First-principles data

Within r²SCAN, Sc4Ni2RhCu (R-3m) is found to have a worst-axis ρ_0λ of 11.2 ×10⁻¹⁶ Ω m².
the barium bismuth fluoride Ba4Bi3F17 (#1) was studied in r²SCAN, where its stiffness coefficient c45 equals 0.0 GPa, its stiffness coefficient c46 equals 3.0 GPa and its stiffness coefficient c56 equals 2.4 GPa.
Within r²SCAN, the V-Mn-Rh compound VMn3Rh4 (#47) is found to have a volume per atom of 13.9 Å3/atom.
Within r²SCAN, the potassium lithium protactinium oxide KLi3Pa4O12 (#204) is found to have a convex hull distance ΔE_hull of 74 meV/atom, a cohesive energy per atom of 6.59 eV per atom, a theoretical density of 7.08 g/cm^3 and a formation enthalpy with spin-orbit coupling of -3.351 eV per atom.